Computed values

S replacing Si at the coincidence-lattice interface between Si-terminated CoSi2(111) and N-terminated TaN(0001) in the WC structure, substituting on the most open Si site, one solute atom per 0.86 nm², matched at 7:12 surface cells, rotated by 10.9°, TaN strained by -2.2% and -2.2%; r2SCAN (remark: not checked against measurements; an idealized interface, with no sites tried inside the TaN; a lower structure may exist; the clean interface may be only metastable); segregation energy from a substitutional site in bulk CoSi2 (negative if bound) -0.19 eV
B substituting for Si at the Σ9 (221)[1-10] symmetric tilt grain boundary in fluorite CoSi2, one solute atom per 1.27 nm²; r2SCAN (remark: not checked against measurements); segregation energy from a substitutional site in bulk CoSi2 (negative if bound) (most stable site) -1.17 eV